First-principles data

Crystal & Space group & Case & Functional & Remark & Result \\
\hline
rhombohedral Y$_{8}$PtTe$_{4}$Se$_{3}$ & R$\bar{3}$m & - & r²SCAN+rVV10 & - & yttrium 4d occupation number per atom 2.2; E$_{F}$-referenced center of mass of the occupied Y 4d partial DOS -3.18 eV; platinum 5d occupation number per atom 8.8; E$_{F}$-referenced center of mass of the occupied Pt 5d partial DOS -3.87 eV; tellurium 5s occupation number per atom 1.6; E$_{F}$-referenced center of mass of the occupied Te 5s partial DOS -12.58 eV \\
orthorhombic ZnTlSb & Pnma & - & r²SCAN+rVV10 & - & ⟨V$_{Bader}$⟩(Zn) 16.8 Å³; ⟨V$_{Bader}$⟩(Tl) 27.4 Å³; ⟨V$_{Bader}$⟩(Sb) 31.7 Å³ \\
rhombohedral RaUAs$_{2}$ & R$\bar{3}$m & - & r²SCAN+rVV10 & - & calculated band gap 0.0 eV \\
monoclinic Mg$_{8}$PtCu$_{2}$ & C2/m & - & r2SCAN meta-GGA & - & ε$_{2}$^inter(3 eV) 6.4; ε$_{2}$^inter(5 eV) 2.2 \\
YGeSe & I4/mmm & - & r2SCAN meta-GGA & - & principal EFG component V$_{zz}$ at the Se site -3.77 ×10²¹ V/m²; Se quadrupolar asymmetry parameter η$_{Q}$ 0.00 \\
MnIn2O5 & Pnma & - & r²SCAN+U & - & splitting between the top valence band and the next same-spin band 0.00 eV \\
hexagonal K$_{3}$LaGe$_{2}$O$_{7}$ & P6$_{3}$/mmc & - & r2SCAN meta-GGA & - & electron DOS mass m$_{de}$ 0.56 m0; electron effective density of states (Nc) at room temperature 1.1e+19 per cm³; energy difference between the first and second conduction bands 0.42 eV; hole effective mass 3.3 m0; hole DOS effective mass 4.8 m0; valence band effective density of states N$_{v}$ at room temperature 2.7e+20 per cm³ \\
Mg8RuAu2 & Immm & - & r2SCAN meta-GGA & metallic, and in good metals electrons carry most of the heat & B/G ratio 2.07; compressional wave velocity 4.50 km s⁻¹; shear-wave speed c$_{s}$ 2.44 km s⁻¹; mean sound speed 2.72 km s⁻¹; Debye temperature θ$_{D}$ 305 K; minimum lattice thermal conductivity 0.74 W m⁻¹ K⁻¹ \\
ZrRh2In2 & P-3m1 & - & r2SCAN meta-GGA & - & wavelength of the reflectance dip 410 nm; reflectivity at the dip wavelength 44 % \\
orthorhombic RhGa$_{2}$ & Pnma & - & r2SCAN meta-GGA & - & compression modulus 141 GPa \\
rhombohedral BaMnIn$_{2}$I$_{6}$ & R3 & - & r²SCAN+U+rVV10 & - & barium 5p occupation number per atom 6.0; occupied Ba 5p band center relative to the valence band maximum -13.04 eV; manganese 3d occupation number per atom 5.2; occupied Mn 3d band center relative to the valence band maximum -4.32 eV; indium 5s occupation number per atom 2.0; occupied In 5s band center relative to the valence band maximum -2.66 eV \\
LaMgON & Pmc21 & - & r²SCAN shifted to the HSE06 gap & - & calculated offset of the absorption onset above the band gap 0.34 eV; direct-transition absorption onset at α = 10 × 10⁴ cm⁻¹ 3.61 eV; direct contribution to the absorption coefficient at 589 nm 0.00 per μm; η$_{max}$ of an ideal 0.5 μm thick solar cell (direct transitions only) 13.4 % \\
monoclinic Rb$_{3}$GdAs$_{2}$S$_{8}$ & C2/c & - & r²SCAN+rVV10 & - & Gd local moment 6.99 μB \\
rhombohedral Ca$_{3}$YRh$_{8}$ & R3m & - & r2SCAN meta-GGA & - & Fermi-level DOS projected onto Ca 3d orbitals (per eV per Ca atom) 0.11; Fermi-level DOS projected onto Y 4d orbitals (per eV per Y atom) 0.20; Fermi-level DOS projected onto Rh 4d orbitals (per eV per Rh atom) 1.22 \\
orthorhombic Rb$_{2}$TlMgF$_{5}$ & Immm & - & r2SCAN meta-GGA & - & Mg–F nearest-neighbor distance 2.00 Å; Rb–F nearest-neighbor distance 2.76 Å; Tl–F nearest-neighbor distance 2.99 Å \\
rhombohedral AgZr$_{4}$S$_{8}$ & R$\bar{3}$m & - & r2SCAN meta-GGA & - & small-sphere absorption in water over the 400–700 nm range 8.6 μm²/μm³; small-sphere absorption in water over the 700–1350 nm range 0.66 μm²/μm³ \\
monoclinic Ag$_{3}$PuCl$_{8}$ & C2/m & - & r²SCAN+rVV10 & - & Bader partial charge averaged over Ag sites 0.71 e; Bader partial charge averaged over Pu sites 2.24 e; Bader partial charge averaged over Cl sites -0.55 e \\
tetragonal YRu$_{2}$GeSi & I4mm & - & r2SCAN meta-GGA & - & average volume per atom 17 Å3/atom \\
cubic ScFe$_{4}$Sn & F$\bar{4}$3m & - & r2SCAN meta-GGA & - & density of states at the Fermi level 1.24 per eV per atom \\
orthorhombic CsBr$_{3}$ & Pnma & - & r²SCAN+rVV10 shifted to the HSE06 gap & - & direct-transition absorption onset at α = 1 × 10⁴ cm⁻¹ 3.36 eV; calculated offset of the absorption onset above the band gap 0.09 eV; direct-transition absorption onset at α = 10 × 10⁴ cm⁻¹ 3.43 eV; direct contribution to the absorption coefficient at 589 nm 0.00 per μm; η$_{max}$ of an ideal 0.5 μm thick solar cell (direct transitions only) 1.9 % \\
orthorhombic Zr$_{3}$Ir$_{2}$CuZnAl$_{2}$ & Amm2 & - & r2SCAN meta-GGA & - & ⟨V$_{Bader}$⟩(Zr) 13.5 Å³; ⟨V$_{Bader}$⟩(Ir) 27.3 Å³; ⟨V$_{Bader}$⟩(Cu) 21.5 Å³; ⟨V$_{Bader}$⟩(Zn) 15.4 Å³; ⟨V$_{Bader}$⟩(Al) 10.1 Å³ \\
hexagonal Hf$_{6}$RuTe$_{2}$ & P$\bar{6}$2m & 99Ru Mössbauer parameters & r2SCAN meta-GGA & - & Ru isomer shift relative to Ru metal 0.23 mm/s; electric quadrupole interaction parameter eQV_zz for ruthenium 1.28 mm/s; principal EFG component V$_{zz}$ at the Ru site 16.5 ×10²¹ V/m²; Ru quadrupolar asymmetry parameter η$_{Q}$ 0.00 \\
monoclinic Ag$_{3}$ClF$_{5}$ & C2/m & - & r2SCAN meta-GGA & - & average volume per atom 16 Å3/atom \\
ScZr2TiO & P4/mmm & - & r2SCAN meta-GGA & - & 450 nm reflectance 50 %; 550 nm reflectance 56 %; 633 nm reflectance 56 %; 650 nm reflectance 56 % \\
orthorhombic LiAcTh$_{2}$N$_{4}$ & Cmcm & - & r2SCAN meta-GGA & - & calculated band gap 0.9 eV \\
tetragonal Sc$_{5}$Ni$_{4}$Rh & P4/mmm & - & r2SCAN meta-GGA & - & scandium 3d occupation number per atom 1.9; E$_{F}$-referenced center of mass of the occupied Sc 3d partial DOS -2.30 eV; nickel 3d occupation number per atom 8.9; E$_{F}$-referenced center of mass of the occupied Ni 3d partial DOS -2.11 eV; rhodium 4d occupation number per atom 8.4; E$_{F}$-referenced center of mass of the occupied Rh 4d partial DOS -2.92 eV \\
tetragonal Au$_{6}$InGa & P4/mmm & - & r2SCAN meta-GGA & - & gallium 4s occupation number per atom 1.5; E$_{F}$-referenced center of mass of the occupied Ga 4s partial DOS -6.48 eV; gallium 4p occupation number per atom 2.4; E$_{F}$-referenced center of mass of the occupied Ga 4p partial DOS -4.26 eV \\
orthorhombic Mg$_{2}$ZrS$_{4}$ & Cmcm & - & r2SCAN meta-GGA & - & formation enthalpy -1.7 eV per atom \\
TlV2S4 & Imm2 & - & r2SCAN meta-GGA & - & principal EFG component V$_{zz}$ at the Tl site -9.71 ×10²¹ V/m²; Tl quadrupolar asymmetry parameter η$_{Q}$ 0.47; principal EFG component V$_{zz}$ at the V site 5.05 ×10²¹ V/m²; V quadrupolar asymmetry parameter η$_{Q}$ 0.96; absolute value of eQV_zz/h at the vanadium nucleus 6.35 MHz; highest V NQR frequency 1.23 MHz \\
monoclinic Sc$_{3}$Bi$_{2}$Se & C2/m & - & r²SCAN+rVV10 & - & color coordinate L* 70; a* value -1; b* -2; CIELAB chroma C* 2 \\
monoclinic Ti$_{3}$CoPt & P2$_{1}$/m & - & r2SCAN meta-GGA & - & titanium 3d occupation number per atom 2.9; E$_{F}$-referenced center of mass of the occupied Ti 3d partial DOS -1.85 eV; cobalt 3d occupation number per atom 7.8; E$_{F}$-referenced center of mass of the occupied Co 3d partial DOS -2.20 eV; platinum 5d occupation number per atom 8.8; E$_{F}$-referenced center of mass of the occupied Pt 5d partial DOS -4.31 eV \\
tetragonal CsRbCaBr$_{4}$ & I4mm & - & r²SCAN+rVV10 shifted to the HSE06 gap & - & static refractive index n(0) 1.67; electronic dielectric constant 2.79; refractive index at a wavelength of 589 nm 1.70; Δn (long-wavelength limit) 0.007; double refraction for 589 nm light 0.007; Abbe number (ν$_{d}$) 35 \\